Compound, Space group, Theory, Plasma frequency [eV], Rms Fermi velocity [×10⁵ m/s], Resistivity times mean free path [×10⁻¹⁶ Ω m²], Lowest plasma frequency [eV], Highest plasma frequency [eV], Resistivity times mean free path along best axis [×10⁻¹⁶ Ω m²]
SrAu2Sn3, C2/m, r2SCAN meta-GGA, 4.07, 7.08, 22.1, 3.09, 5.02, 15.0
Sc2GaGe2, P4/mbm, r2SCAN meta-GGA, 3.86, 4.82, 16.8, 3.61, 3.98, 16.2
NbMoNi14, P4/mmm, r2SCAN meta-GGA, 2.61, 1.68, 16.3, 1.94, 2.88, 13.9
La2AuO2, I4/mmm, r2SCAN meta-GGA, 3.24, 5.51, 25.9, 0.47, 3.96, 17.4